DFT results

[PBEsol] ordered Mg0.75Zn0.25O (space group P4/mmm): bulk modulus = 167 GPa
[HSEsol] Cd3Pb3S2Se4 (space group P4mm), +1.6% biaxial strain in the (110) plane: theoretical minimum direct band gap = 1.332 eV
[MACE-MPA-0 (machine-learned potential)] Sr2TaSnO6 (space group P4/mmm), at 3 GPa: mean atomic volume = 14 Å³/atom
[PET-MAD-S 1.6 (machine-learned potential)] InAuSb2 (space group P-4m2) (remark: doubtful: it relaxed to a cell whose proportions differ from the given one's by over 8%): modulus of rigidity (Hill average) = 3.20 GPa, E_VRH = 9.36 GPa, elastic stiffness constant C11 = 68.55 GPa, elastic stiffness constant C12 = 45.05 GPa, elastic stiffness constant C13 = 45.14 GPa, elastic stiffness constant C33 = 38.71 GPa
[rVV10] W2SSe3 (space group P3m1), +1.5% uniaxial strain along [1-100], other dimensions held: theoretical energy gap = 0.8 eV
[PBE] ordered CsI0.5Br0.5 (space group P4/mmm): mean atomic volume = 47 Å³/atom
[HSE06] HgGeTe2, sheet (remark: doubtful): conduction band minimum below the vacuum level = 5.0 eV
[PBE0@PBE] CGeO4 (space group Cc), on the lattice of SiCO4: theoretical energy gap = 7.2 eV